InGaPAs (Pmm2), neutral As vacancy, 32-atom cell; DFT-LDA (remark: doubtful: the moment doesn't fit the electron count, so bands are partly filled on this k-mesh); net spin magnetization integrated over the cell: 0.648 Bohr magnetons; maximum spin magnetic moment on a single atom: 0.136 Bohr magnetons
InBAl2SbP3 (Pmm2, orthorhombic); DFT (PBEsol); average P nearest-neighbor distance: 2.104 Å